| Compound | Symmetry | Functional | Formation energy from the elements [eV/atom] |
|---|---|---|---|
| Ca2HfO4 | I4/mmm | DFT (PBEsol) | -3.17 |
| Au2 Ca1 Sn2 Y1 | P-3m1, #164 | r2SCAN+D3(BJ) | -0.81 |
| B2 Ce2 Ir1 Rh5 | I4/mmm, #139 | MACE-MPA-0 (machine-learned potential) | -0.75 |
| Co2 Mg1 Si1 | Fm-3m, #225 | PET-OMat-S (machine-learned potential) | -0.31 |